First-principles data

## N vacancy with added H near the interface of Si3N4 on the polar faces of GaN, 1.4 Å deep in a-Si3N4 on N-face GaN (000-1), interface 2
DFT (r2SCAN) results
remark: one site in one model; the passivant doesn't stay bonded at the defect; its depth differs with its charge; this method missed its lab check
nitrogen-hydrogen bond length, charge state +2: 1.025 Å
harmonic N-H stretch wavenumber, charge state +2: 3348 cm-1
anharmonic N-H stretch wavenumber, charge state +2: 3176 cm-1
harmonic N-D stretching-mode wavenumber in the +2 charge state: 2446 cm-1
anharmonic N-D stretch wavenumber at charge state +2: 2354 cm-1